DFT results

| Formula | Case | Functional | Remark | Charge state stable throughout the band gap of GaAs [e] |
|---|---|---|---|---|
| a Ga dangling bond (backed by two As and one O) with Mg in place of the Ga near the interface of Al2O3 on Ga-terminated GaAs(001) | 0.7 Å into the GaAs from interface 1, the upper cation-terminated (001) face of GaAs against Al2O3 | TASK | one site in one model; shallow levels aren't counted; the defect moves or rebonds away from this site | 0.00 |
| Ga3≡As• dangling bond near the HfO<sub>2</sub>/GaAs(110) interface | distance into GaAs from interface 1: 0.9 Å (upper (110) face of GaAs, HfO<sub>2</sub> overlayer) | HSE | one site in one model; shallow levels aren't counted | -1 |